Relaxed structures from a DFT study of the reaction Ru(C6H6)(chd)* → Ru(cyclo[CCHCHCHCHCH])(chd)* + H* on Ru(10-15) precovered with 5.9 NH per nm²

They can include metastable forms and reference structures, such as a clean host or a free molecule. Learned potentials proposed many of the starting structures, and made any amorphous part.

A slab (H10N10Ru100), relaxed in rev-vdW-DF2 with the first 50 atoms held:
120
Lattice="14.2115 0 0 -6.4626 11.9131 0 0 0 25" pbc="T T F"
Ru 7.378 0.919 6
Ru 6.086 3.301 6
Ru 4.793 5.684 6
Ru 3.501 8.067 6
Ru 2.208 10.449 6
Ru 0.273 0.148 6.134
Ru -1.02 2.53 6.134
Ru -2.312 4.913 6.134
Ru -3.605 7.296 6.134
Ru -4.897 9.678 6.134
Ru 4.793 1.058 6.803
Ru 3.501 3.441 6.803
Ru 2.208 5.824 6.803
Ru 0.916 8.206 6.803
Ru -0.377 10.589 6.803
Ru 11.899 0.287 6.937
Ru 10.607 2.67 6.937
Ru 9.314 5.053 6.937
Ru 8.022 7.435 6.937
Ru 6.729 9.818 6.937
Ru 2.208 1.198 7.607
Ru 0.916 3.581 7.607
Ru -0.377 5.963 7.607
Ru -1.669 8.346 7.607
Ru -2.962 10.729 7.607
Ru 9.314 0.427 7.741
Ru 8.022 2.81 7.741
Ru 6.729 5.192 7.741
Ru 5.437 7.575 7.741
Ru 4.144 9.957 7.741
Ru -0.377 1.338 8.411
Ru -1.669 3.72 8.411
Ru -2.962 6.103 8.411
Ru -4.254 8.485 8.411
Ru -5.547 10.868 8.411
Ru 6.729 0.567 8.544
Ru 5.437 2.949 8.544
Ru 4.144 5.332 8.544
Ru 2.852 7.714 8.544
Ru 1.559 10.097 8.544
Ru 11.25 1.477 9.214
Ru 9.957 3.86 9.214
Ru 8.665 6.242 9.214
Ru 7.372 8.625 9.214
Ru 6.08 11.008 9.214
Ru 4.144 0.706 9.348
Ru 2.852 3.089 9.348
Ru 1.559 5.471 9.348
Ru 0.267 7.854 9.348
Ru -1.026 10.237 9.348
Ru 8.686 1.615 10.027
Ru 7.378 4.003 10.012
Ru 6.088 6.387 10.002
Ru 4.797 8.786 10.02
Ru 3.486 11.143 9.975
Ru 1.56 0.849 10.12
Ru 0.272 3.227 10.115
Ru -1.028 5.617 10.124
Ru -2.318 7.99 10.128
Ru -3.606 10.367 10.121
Ru 6.055 1.754 10.814
Ru 4.781 4.151 10.783
Ru 3.492 6.506 10.794
Ru 2.205 8.908 10.805
Ru 0.919 11.296 10.803
Ru 13.193 0.988 10.918
Ru 11.867 3.341 10.931
Ru 10.585 5.746 10.92
Ru 9.298 8.132 10.919
Ru 7.981 10.508 10.931
Ru 3.461 1.885 11.596
Ru 0.867 6.616 11.599
Ru -0.42 9.027 11.635
Ru -1.731 11.417 11.604
Ru 2.166 4.269 11.661
Ru 7.985 5.875 11.746
Ru 10.592 1.159 11.796
Ru 9.277 3.49 11.758
Ru 6.7 8.258 11.75
Ru 5.46 10.63 11.795
Ru 0.96 2.06 12.367
Ru -0.361 4.441 12.362
Ru -1.624 6.822 12.374
Ru -2.923 9.21 12.372
Ru -4.211 11.589 12.364
Ru 7.956 1.335 12.472
Ru 6.711 3.627 12.461
Ru 5.387 6.034 12.486
Ru 4.162 8.346 12.455
Ru 2.759 10.738 12.63
Ru 12.595 2.224 13.194
Ru 11.255 4.553 13.174
Ru 9.938 6.94 13.16
Ru 8.668 9.338 13.175
N 4.435 11.653 13.202
Ru 7.439 11.733 13.192
Ru 4.158 3.889 13.294
Ru 2.948 6.132 13.305
Ru 1.56 8.605 13.32
Ru 5.475 1.399 13.373
Ru 0.34 10.944 13.359
N 0.029 1.56 14.092
N -1.296 3.957 14.095
N -2.625 6.298 14.056
N -3.901 8.669 14.061
N -5.141 11.061 14.086
H 4.712 11.802 14.178
N 1.904 10.247 14.409
N 4.705 2.694 14.631
N 2.143 7.247 14.616
N 6.102 0.185 14.734
H 0.406 1.765 15.025
H -0.946 4.179 15.035
H -2.264 6.494 14.998
H -3.54 8.86 15.003
H -4.765 11.239 15.025
H 2.229 10.422 15.367
H 6.523 0.406 15.646
H 4.514 2.619 15.636
H 2.486 7.415 15.571
